First-principles data

Task: estimate the transition-state theory on RPBE with r2SCAN+rVV10's prefactor result for isolated Mo(ads) on biaxially strained Cu(110) (ε = −1.5%, compressive) (remark: not checked against measurements; the adatom is metastable, as it's lower once it enters or rearranges the surface; functionals disagree on its spin; only a scale, as the barrier is under 3 kT).
Answer: per-path rate constant for hopping in the lowest-barrier direction at 400 °C 1.3e+11 s⁻¹